{"compound": "MgHgZn2TeSe3", "space_group": "No. 8", "method": "HSE06", "average distance from Se to its 4 nearest neighbors [Å]": 2.561, "average distance from Te to its 4 nearest neighbors [Å]": 2.705}
{"compound": "Cd2Hg4Zn6Te5Se7", "space_group": "No. 5", "method": "r2SCAN", "average distance from Se to its 4 nearest neighbors [Å]": 2.574, "average distance from Te to its 4 nearest neighbors [Å]": 2.741}
{"compound": "Sn2BiSbSe2S3", "space_group": "Cm", "method": "r2SCAN", "average distance from Se to its 4 nearest neighbors [Å]": 2.909, "average distance from S to its 4 nearest neighbors [Å]": 2.839}
{"compound": "Cd3Zn2Se5", "space_group": "No. 8", "method": "HSE06", "average distance from Se to its 4 nearest neighbors [Å]": 2.585}
{"compound": "V3SeS3", "space_group": "No. 8", "method": "r2SCAN", "average distance from Se to its 4 nearest neighbors [Å]": 2.578, "average distance from S to its 4 nearest neighbors [Å]": 2.422}
{"compound": "HgZn4Se3STe", "space_group": "No. 6", "method": "PBEsol", "average distance from Se to its 4 nearest neighbors [Å]": 2.473, "average distance from S to its 4 nearest neighbors [Å]": 2.397}
{"compound": "Cd4Hg2SeSTe4", "space_group": "No. 21", "method": "r2SCAN", "average distance from Se to its 4 nearest neighbors [Å]": 2.702}